Computed values

surface reaction CHNH_ads → HCN_ads + H_ads on NiAl(110), Al/Ni termination by RPBE//rev-vdW-DF2 -> energy barrier for the surface reaction from the adsorbed initial state 1.46 eV
dissociative splitting of O2(ads) to 2 O(ads) over Si-terminated Mo3Si (110) by r2SCAN+rVV10//rev-vdW-DF2 (remark: the same calculation in rev-vdW-DF2 missed its lab check; it probably has a faster way to split) -> energy barrier for the surface reaction from the adsorbed initial state 0.06 eV, transition-state energy referenced to the vapour-phase reactant -2.28 eV
conversion of surface-bound CH3NC(CH3)(O)NCH3 to Me-amd and atomic oxygen adsorbates on ruthenium (10-11), Me-amd: N,N'-dimethylacetamidinate by rev-vdW-DF2 (remark: this method missed its lab check) -> energy barrier for the surface reaction from the adsorbed initial state 0.41 eV
reaction Ti(N(CH3)2)2(CH3)Cl* → Ti(N(CH3)2)2Cl* + CH3* on Al-terminated Al3Ti(110) by RPBE//rev-vdW-DF2 -> energy barrier for the surface reaction from the adsorbed initial state 0.33 eV